Compound, Symmetry, System, Method, Remark, Result, lab value
Au5Ag6Ga, Immm, "(001) surface, 17.9 Å film", r2SCAN, -, average nearest-neighbor distance 2.827 Å; height difference between the highest and lowest nuclei in the film 16.27 Å; shortest interatomic distance d_min 2.683 Å, -
(110)-oriented cubic BaSiF₆ surface, "Fm3̄m, #225", t_film = 15.1 Å, HSE06, -, average nearest-neighbor distance 1.795 Å; height difference between the highest and lowest nuclei in the film 14.33 Å; shortest interatomic distance d_min 1.628 Å, -
monoclinic palladium gold antimonide (Pd₅Au₂Sb), "C2/m, #12", "neutral oxygen in an interstitial position (Oᵢ), 32-atom supercell", PBEsol, -, density of states within about 0.4 eV of the Fermi energy 0.461 states/eV per atom, -
monoclinic SbVS₄, "C2/m, #12", "2D slab, 1 layer thick", PBEsol+DMFT, -, largest lasting magnetic moment of any d shell in the paramagnetic regime 1.588 Bohr magnetons; max. d-shell μ_inst 2.180 Bohr magnetons; mass enhancement factor 3.248, -
La2InGa, Fm-3m, "(110) surface, 10.8 Å film", HSE06, doubtful: it includes the strain energy of another functional's geometry, surface energy σ 0.86 J/m^2, -
tetragonal intermetallic AuAg₅, "P4/mmm, #123", -, HSE06, doubtful: it includes the strain energy of another functional's geometry, formation energy -0.01 eV per atom, -
monoclinic In₆Se₃S₂, "C2/m, #12", -, HSE12, -, density of states within about 0.4 eV of the Fermi energy 0.161 states/eV per atom, -
monoclinic NiC₂N₂SeS, "Cm, #8", -, LDA+U, doubtful: it includes the strain energy of another functional's geometry, mixing energy relative to NiC₂N₂S₂ and NiC₂N₂Se₂ in the C2/m structure 2.641 meV/atom, -
tetragonal titanium selenide (Ti₃Se₂), "I4/mmm, #139", "chlorine dopant on a selenium site (Cl_Se), site fraction 1/10", r2SCAN+D3(BJ), -, lattice parameter a 3.339 Å; c lattice constant 16.27 Å; mean distance between the dopant and its 5 nearest neighbours 2.551 Å; change in average atomic volume -0.676 %, -
(100)-oriented orthorhombic LaNi₂GeN surface, "Cmcm, #63", t_film = 3.7 Å, vdW-DF-C09, -, workfunction 2.97 eV, -
MgPb2S3, Immm, "(100) surface, 7.9 Å film", HSE06, -, computed minimum direct band gap 2.575 eV, -
Lu6IrTe2, P-62m, -, HSE06, -, computed band-gap energy 0.00 eV, -
tetragonal intermetallic IrIn₂, "I4/mcm, #140", -, LDA, -, density of states within about 0.4 eV of the Fermi energy 0.527 states/eV per atom, -
LiCrGe2O6, C2/c, "(001) surface, 5.1 Å film", LDA+U, -, total magnetic moment per atom 0.30 μB/atom, -
triclinic Hf₂Zr₂S₃Se₅, "P1, #1", "phosphorus dopant on a selenium site (P_Se) (site 4 of 5), site fraction 1/10", HSE06+D3(BJ), -, computed max. energy gap near E_F 0.422 eV; computed ε(lowest unoccupied) − ε(highest occupied) 0.000 eV, -
orthorhombic In₄NPAs₂, "Pmm2, #25", "germanium dopant on a phosphorus site (Ge_P), site fraction 1/4", HSE06, doubtful: it includes the strain energy of another functional's geometry, ΔE_sub 1.63 eV, -
tetragonal intermetallic Ir₂Rh₉Pt, "P4/mmm, #123", "gold dopant on a platinum site (Au_Pt), site fraction 1/4", r2SCAN, -, density of states within about 0.4 eV of the Fermi energy 1.263 states/eV per atom, -
tetragonal lanthanum copper manganese germanide (La₂Cu₃MnGe₄), "P4̄m2, #115", "neutral lanthanum vacancy (V_La), 30-atom supercell", r2SCAN, -, mean radial shift ⟨Δr⟩ of the defect's first neighbours (negative if inward) -0.028 Å; maximum change in position of a host atom 0.089 Å, -
Pt2ZnSi2, C2/m, -, PBEsol, -, formation energy -0.54 eV per atom, -
α-MoB₂, -, "bromine dopant on a boron site (Br_B), site fraction 1/16", WC, -, ΔE_sub 6.13 eV, -
monoclinic copper tin telluride (Cu₂SnTe₃), "Cm, #8", "selenium dopant on a tin site (Se_Sn), site fraction 1/5", HSE06, doubtful: it includes the strain energy of another functional's geometry, ΔE_sub 2.12 eV, -
orthorhombic Hf₂ZrRhAu₂Al₃, "Amm2, #38", "neutral antisite hafnium on the aluminum sublattice (Hf_Al) (site 2 of 2), 36-atom supercell", r2SCAN, -, density of states within about 0.4 eV of the Fermi energy 0.449 states/eV per atom, -
Pt5GaP, P4/mmm, "neutral Ga-on-Pt antisite (11-fold site), 28-atom cell", PBEsol, -, density of states within about 0.4 eV of the Fermi energy 0.332 states/eV per atom, -
stannite-type Cu₂HgGeS₄, -, "zinc dopant on a copper site (Zn_Cu), site fraction 1/8", r2SCAN, -, computed max. energy gap near E_F 0.228 eV; computed ε(lowest unoccupied) − ε(highest occupied) 0.000 eV, "undoped Cu2HgGeS4 (high-temperature orthorhombic, Pmn21): band gap = 1.6 eV"
orthorhombic rubidium cobalt nickel sulfide (Rb₂Co₂NiS₄), "Fmmm, #69", "(110) slab, t_film = 7.3 Å", r2SCAN, -, total magnetic moment per atom 0.37 μB/atom, -
monoclinic In₃Al₆B₂C, "C2/m, #12", -, r2SCAN, -, bulk modulus K 71 GPa, -
WPtAu, P4/nmm, -, r2SCAN+SOC, -, cell volume per atom 16.1 Å3/atom, -
monoclinic ZrS₂I₂, "C2/m, #12", "2D slab, 2-layer", HISS+SOC, -, computed minimum direct band gap 2.598 eV, -
triclinic Cd₄Zn₂STe₅, "P1, #1", "magnesium dopant on a zinc site (Mg_Zn) (site 1 of 2), site fraction 1/6", r2SCAN+SOC, doubtful: it includes the strain energy of another functional's geometry, ΔE_sub -1.01 eV, -
rhombohedral intermetallic Mo₂Ru₄CuAl, "R3̄m, #166", -, SevenNet-l3i5 (machine-learned potential), -, Voigt–Reuss–Hill shear modulus 73.68 GPa; E_VRH 203.5 GPa; C11 404.3 GPa; C12 238.7 GPa; C13 213.6 GPa; C33 432.3 GPa, -
(010)-oriented orthorhombic intermetallic Ti₆Ir₅ surface, "Cmmm, #65", t_film = 12.7 Å, r2SCAN, -, surface energy σ 1.99 J/m^2, -
(110)-oriented polar orthorhombic HfO₂ surface, "Pca2₁, #29", t_film = 3.6 Å, r2SCAN, -, surface energy σ 1.35 J/m^2, -